Calculated properties

Q: What does PBEsol give for the (100) surface plane of KNaEuNbO$_5$ (#129) (film 11.3 angstroms in thickness)?
A: The work function is 3.37 eV.

Q: What does SevenNet-0 (machine-learned potential) give for Co3Ga2Al2 (R-3m)?
A: The lowest optical phonon at the zone centre (negative if imaginary) is 97.91 cm⁻¹.